compound & space group & theory & ρ$_{el}$-ph (T = 300 K, lowest-resistivity direction) [uOhm cm] \\
\hline
BaCuSi & P2$_1$3, cubic & r2SCAN & 95.93 \\
inverse Heusler Mn2RuSi & F-43m & PBEsol & 26.19 \\